DFT results

PET-OMat-S (machine-learned potential) run on hawleyite (cadmium sulfide) finished: shear modulus (Hill average) = 18.39 GPa, Young's modulus (Hill average) = 49.50 GPa, elastic constant C11 = 67.71 GPa, elastic constant C12 = 46.44 GPa, elastic constant C44 = 26.53 GPa, Poisson's ratio (Hill average) = 0.346 [measured: CdS (P63mc): shear modulus 15 GPa; CdS (hexagonal, P63mc): Young's modulus 42 GPa (293 K, polycrystal average from single-crystal data), Poisson's ratio 0.38 (polycrystal, 293 K)]
SevenNet-l3i5 (machine-learned potential) run on K2NbBiO6 (space group Fm-3m) finished: shear modulus (Hill average) = 82.39 GPa, Young's modulus (Hill average) = 202.9 GPa